Computed values

GaAl3N4 (P-43m), S substituting for N, 1 in 16; PBE+D3 (remark: doubtful); net spin moment of the cell 0.313 μB; largest spin moment on one atom 0.009 μB
NaH2AlCO5 (Imma), N substituting for O (site 2 of 3), 1 in 20; PBE; net spin moment of the cell 1 μB; largest spin moment on one atom 0.703 μB
periclase (MgO), Sb substitutional on Mg (Sb_{Mg}), on 1 of 16 sublattice sites; WC; net spin moment of the cell 0.952 μB; largest spin moment on one atom 0.290 μB
LiSbBr₄ (R3̄m), neutral vacant Br site (Vac_{Br}) (next to 3 Li), supercell size: 24 atoms; PBE+D3(BJ) (remark: doubtful: the moment doesn't fit the electron count, so bands are partly filled on this k-mesh); net spin moment of the cell 0.556 μB; largest spin moment on one atom 0.052 μB
In₂Ga₅P₇ (Imm2), Hf substitutional on In (Hf_{In}), on 1 of 4 sublattice sites; r2SCAN (remark: doubtful: the moment doesn't fit the electron count, so bands are partly filled on this k-mesh); net spin moment of the cell 0.564 μB; largest spin moment on one atom 0.149 μB
spinel MgCr₂O₄, neutral vacant Mg site (Vac_{Mg}), supercell size: 28 atoms; PBEsol (remark: not the ground state); net spin moment of the cell 22 μB; largest spin moment on one atom 2.675 μB
SnSi₅N₈ (R3̄m), neutral vacant N site (Vac_{N}) (next to 4 Si), supercell size: 28 atoms; r2SCAN; net spin moment of the cell 0.999 μB; largest spin moment on one atom 0.222 μB
In2AlGaO6 (R3), Pb substituting for Al, 1 in 4; PBE (remark: doubtful); net spin moment of the cell 0.481 μB; largest spin moment on one atom 0.061 μB
K₂O₆BrCl (R3m), neutral vacant K site (Vac_{K}) (site 1 of 2), supercell size: 70 atoms; r2SCAN (remark: doubtful: the moment doesn't fit the electron count, so bands are partly filled on this k-mesh); net spin moment of the cell 0.748 μB; largest spin moment on one atom 0.018 μB
Ga₂AlPAs₂ (P3m1), Sn substitutional on As (Sn_{As}) (next to 4 Ga), on 1 of 8 sublattice sites; PBEsol (remark: doubtful: the moment doesn't fit the electron count, so bands are partly filled on this k-mesh); net spin moment of the cell 0.539 μB; largest spin moment on one atom 0.158 μB
LiCa₃MgB₃N₆ (R3̄m), O substitutional on N (O_{N}), on 1 of 12 sublattice sites; r2SCAN; net spin moment of the cell 1 μB; largest spin moment on one atom 0.074 μB
SiCO₄ (C222₁), B substitutional on C (B_{C}), on 1 of 4 sublattice sites; LDA (remark: doubtful); net spin moment of the cell 0.000 μB; largest spin moment on one atom 0.000 μB